crystal; symmetry; case; functional; remark; lowest principal value of the elastic dipole difference, saddle point minus orientation-averaged ground state (positive = expansive) [eV]; middle principal value of the elastic dipole difference between the transition state and the orientational average of the ground state, positive for expansion [eV]; maximum eigenvalue of the elastic dipole difference P_saddle − ⟨P_gs⟩, with ⟨ ⟩ the average over orientations (positive = expansive) [eV]
monoclinic gallia; -; interstitial Sb (Sbᵢ) diffusion, path: the lowest for long-range travel along one line, charge +3; DFT-HSE06; "a rival form or path lies close; not checked against measurements"; -3.0; 11.8; 20.1
zinc-blende gallium(III) arsenide; -; interstitial Ge (Geᵢ) diffusion, path: the lowest for long-range travel, charge +2; DFT-PBEsol; the same calculation in r2SCAN missed its lab check; -0.8; 1.4; 8.9
MgO; Fm-3m; Ni migration by the vacancy mechanism, path: the lowest for long-range travel, on Mg's site, paired with a vacancy of Mg, charge -2; DFT-PBEsol; "a rival form or path lies close; the supercell may bias an open shell's anisotropy; not checked against measurements"; 1.4; 2.0; 13.2
α-tungsten; -; interstitial B (Bᵢ) diffusion, path: the lowest for long-range travel; DFT-r2SCAN; the same calculation in PBEsol missed its lab check; -12.1; 8.8; 8.8
4H-silicon carbide; -; interstitial Au (Auᵢ) diffusion, path: the lowest for long-range travel within one plane, charge +1; DFT-r2SCAN; "a rival form or path lies close; not checked against measurements"; -6.6; -1.0; 19.0
hexagonal gallium(III) nitride; -; interstitial Co (Coᵢ) diffusion, path: the lowest for long-range travel within one plane, charge +2; DFT-PBEsol; "the supercell may bias an open shell's anisotropy; not checked against measurements"; -0.8; 3.0; 11.0
hcp ruthenium metal; P6₃/mmc, #194; diffusion of Ru-site Sn via Ru vacancies, path: the lowest for long-range travel; DFT-PBEsol; "a rival form or path lies close; this method missed its lab check"; -1.8; 7.1; 12.1
Al; Fm-3m; Mo migration by the vacancy mechanism, path: the lowest for long-range travel, on Al's site, paired with a vacancy of Al; DFT-r2SCAN; the same calculation in PBEsol missed its lab check; -4.4; 1.0; 7.1
MnP-type nickel monosilicide; -; diffusion of Ni-site W via Ni vacancies, path: the lowest for long-range travel along one line; RPBE; "a rival form or path lies close; not checked against measurements"; -15.1; -3.1; 14.7
HfO2; Pca21; S migration by the interstitial mechanism, path: the lowest for long-range travel along one line, charge -2; DFT-r2SCAN; "a rival form or path lies close; not checked against measurements"; -10.9; 0.5; 7.0
carbon; Fd3̄m, #227; interstitial B (Bᵢ) diffusion, path: the lowest for long-range travel, charge +1; DFT-HSE06; "a rival form or path lies close; the same calculation in r2SCAN missed its lab check"; -18.6; -17.0; 23.5
CaF2-type cobalt disilicide; -; diffusion of Co-site Re via Co vacancies, path: the lowest for long-range travel; DFT-PBEsol; not checked against measurements; -1.5; 4.6; 11.2
bixbyite indium sesquioxide; -; interstitial Pt (Ptᵢ) diffusion, path: the lowest for long-range travel, charge +2; DFT-PBEsol; "depends on the cell's size; not checked against measurements"; -1.4; 10.5; 13.7
Mo; Im-3m; Mg migration by the vacancy mechanism, path: the lowest for long-range travel, on Mo's site, paired with a vacancy of Mo; DFT-r2SCAN; "a rival form or path lies close; the same calculation in PBEsol missed its lab check"; -3.6; 1.1; 3.3
ordered Hf₀.₅Zr₀.₅O₂; Pc, #7; interstitial Ge (Geᵢ) diffusion, an ordered alloy, path: the lowest for long-range travel along one line, charge 0; DFT-r2SCAN; "a rival form or path lies close; not checked against measurements"; -15.8; 7.0; 22.0
β-silicon nitride; P6₃/m, #176; interstitial Sb (Sbᵢ) diffusion, path: the lowest for long-range travel along one line, charge +1; DFT-HSE06; not checked against measurements; -1.2; 0.3; 0.3
BN; F-43m; Ti migration by the interstitial mechanism, path: the lowest for long-range travel, charge +2; DFT-HSE06; "a rival form or path lies close; not checked against measurements"; -15.5; 2.7; 12.9
zinc-blende ZnS; F4̄3m, #216; interstitial O (Oᵢ) diffusion, path: the lowest for long-range travel, charge 0; DFT-PBEsol; not checked against measurements; -1.4; -0.4; 2.0
alpha-quartz silicon dioxide; -; interstitial Pd (Pdᵢ) diffusion, path: the lowest for long-range travel along one line, charge 0; DFT-r2SCAN; "a rival form or path lies close; not checked against measurements"; -3.9; 1.0; 4.2
zinc-blende Si₀.₅Ge₀.₅; -; interstitial Hf (Hfᵢ) diffusion, an ordered alloy, path: the lowest for long-range travel, charge 0; DFT-PBEsol; "a change of spin could lower the barrier; not checked against measurements"; -0.5; 5.2; 14.4
wurtzite aluminum nitride; P6₃mc, #186; interstitial Sn (Snᵢ) diffusion, path: the lowest for long-range travel within one plane, charge 0; DFT-PBEsol; "depends on the cell's size; a rival form or path lies close; not checked against measurements"; -7.4; -4.5; 13.5
tantalum metal; Im3̄m, #229; interstitial F (Fᵢ) diffusion, path: the lowest for long-range travel; DFT-PBEsol; this method missed its lab check; 0.6; 2.6; 2.6
face-centered cubic iridium; -; diffusion of Ir-site Pt via Ir vacancies, path: the lowest for long-range travel; RPBE; the same calculation in PBEsol missed its lab check; -1.3; 5.5; 18.9
CuAu-I ordered In₀.₅Ga₀.₅As; -; interstitial P (Pᵢ) diffusion, an ordered alloy, path: the lowest for long-range travel within one plane, charge +1; DFT-HSE06; "a rival form or path lies close; not checked against measurements"; -5.2; -2.0; 2.7